DFT results

We ran r2SCAN on HSE06 geometries on a W-on-Hf substitution (W_Hf) in ferroelectric orthorhombic HfO₂ (charge 0, spin 1, about C1 symmetry, nucleus: Hf with 7 O at 2.04 to 2.24 Å, 3.43 Å from the atom with the most spin) (remark: hardly checked against measurements for such a metal; the electron may be partly the host's own; the isotropic part lacks core polarization) and found that its ¹⁷⁷Hf isotropic hyperfine parameter a_iso is 10.8 MHz and its ¹⁷⁷Hf anisotropic hyperfine parameter b (A∥ = a + 2b) is 0.24 MHz. We ran DFT-HSE06 on the complex formed by a La-on-Hf substitution and a La-on-Hf substitution (La_Hf–La_Hf) in hafnon (HfSiO₄) (charge 0, spin 1, about C1 symmetry, nucleus: Hf with 8 O at 2.03 to 2.30 Å, 2.09 Å from the atom with the most spin) (remark: the defect's images may have set the spin's place; the isotropic part lacks core polarization) and found that its ¹⁷⁷Hf isotropic hyperfine parameter a_iso is -8.91 MHz and its ¹⁷⁷Hf anisotropic hyperfine parameter b (A∥ = a + 2b) is -0.30 MHz. When Ga on Hf's site next to W on Hf's site in HfZrO4 (Pc) (polar orthorhombic phase, Hf and Zr in alternate (001) planes, charge -2, spin 3/2, about C1 symmetry, nucleus: Hf with 7 O at 2.04 to 2.26 Å, 3.43 Å from the atom with the most spin) is calculated with DFT-HSE06 (remark: hardly checked against measurements for such a metal; the isotropic part lacks core polarization), the ¹⁷⁷Hf isotropic hyperfine parameter a_iso is 4.40 MHz and the ¹⁷⁷Hf anisotropic hyperfine parameter b (A∥ = a + 2b) is 0.19 MHz.